{"compound": "V_N–2F complex near the interface of Si₃N₄ on the polar GaN faces", "system": "interface 1 between GaN (Ga face, (0001)) and amorphous Si₃N₄, 1.2 Å into the Si₃N₄", "method": "r2SCAN meta-GGA", "remark": "one site in one model; shallow levels aren't counted", "stable charge across the gap of GaN [e]": 1}